An O vacancy holding one H (charge 0; as H on metal; the missing O was bonded to 3 In and 1 Ga; nearest metals Ga at 1.7 Å, In at 2.0 Å, In at 2.3 Å, In at 2.5 Å and Ga at 3.4 Å) in amorphous InGaZnO4 was studied in HSE06 (remark: not checked against measurements; a learned potential made the glass), where its E_q − ½(E_(q−1) + E_(q+1)) (> 0: charge state q never stable) equals 1.23 eV.
An O vacancy (charge +1; the missing O was bonded to 3 In and 1 Zn; nearest metals In at 2.0 Å, Zn at 2.0 Å, In at 2.4 Å, In at 2.8 Å and Zn at 3.7 Å) in amorphous In-Ga-Zn-O (In:Ga:Zn = 1:1:2) was studied in HSE06 (remark: not checked against measurements; a learned potential made the glass), where its E_q − ½(E_(q−1) + E_(q+1)) (> 0: charge state q never stable) equals 0.86 eV.